Crystal  Symmetry  Case  Method  Remark  Result  observed
rhombohedral potassium hexafluoroosmate(V) (KOsF6)  R-3m  -  HSE  -  onset of strong absorption (10 per μm) 5.930 eV; reflectance at 589 nm 5.284 %; refractive index at 589 nm 1.597; extinction coefficient at 589 nm 0.000; refractive index at 193 nm 2.403; extinction coefficient at 193 nm 0.758  -
orthorhombic Ba-Sr-Ag compound Ba2SrAg  Pnma  -  PET-OMat-S (machine-learned potential)  -  volume 47.9 Å³/atom  -
orthorhombic Ta-Nb-Mo compound Ta4NbMo3  Pmmm  neutral tantalum-site vacancy (VTa) (next to 6 Mo, 2 Nb and 6 Ta), simulation box of 32 atoms  r²SCAN+SOC  -  density of states within about 0.4 eV of the Fermi level 0.903 states/eV per atom  -
orthorhombic yttrium aluminum selenide Y4AlSe2  Cmcm  (010) face, 13.2-Å-thick slab  r²SCAN  -  mean distance to the nearest neighbour 2.813 Å; distance between the film's outermost nuclei 11.98 Å; shortest distance between two atoms 2.730 Å  -
hexagonal Pt-Ag compound Pt2Ag7  P-62m  -  DFT-LDA  -  density of states within about 0.4 eV of the Fermi level 0.395 states/eV per atom  -
ZnIr2Sn2  P-3m1  (11-20) surface, 8.7 Å film  GGA-PBEsol  -  density of states within about 0.2 eV of the Fermi level 0.510 states/eV per atom  -
monoclinic P2Se  P2_1/m  lead substituting for phosphorus (PbP) (next to 3 P), 1/16 substitution  DFT-LDA  doubtful: it includes the strain energy of another functional's geometry  substitution energy 0.91 eV  -
tetragonal B2NP  P-4m2  -  BEEF-vdW  -  volume 8.7 Å³/atom  -
L10 IrNb  -  barium substituting for niobium (BaNb), 1/16 substitution  GGA-PBEsol  -  density of states within about 0.4 eV of the Fermi level 0.793 states/eV per atom  -
tetragonal Y-Mn-Pt compound YMnPt6  P4/mmm  zinc substituting for platinum (ZnPt) (next to 4 Mn and 8 Pt), 1/24 substitution  GGA-PBEsol  -  substitution energy -0.59 eV  -
orthorhombic palladium bismuth arsenide Pd4BiAs3  Imm2  -  GGA-PBEsol  -  volume 18.0 Å³/atom  -
Pt2Cu  P3m1  Pd substituting for Pt (site 1 of 4), 1 in 24  HSE  -  substitution energy 0.06 eV  -
monoclinic V-Co compound V10Co  C2/m  (100) face, 10.4-Å-thick slab  GGA-PBEsol  -  work function 3.72 eV  -
tetragonal niobium nitride (NbN)  I4_1md  (110) face, 4.1-Å-thick slab  r²SCAN  -  work function 2.76 eV  NbN (phase not stated): work function 3.92 eV
rhombohedral Bi2PbPo4  R-3m  neutral bismuth self-interstitial (Bi(i)), relative to the pure elements, supercell of 28 atoms  rVV10  -  defect formation energy 1.65 eV  -
CaAu6Ga2  P-31m  neutral Ga interstitial, 27-atom cell  r²SCAN  -  largest shift of a host atom 0.116 Å  -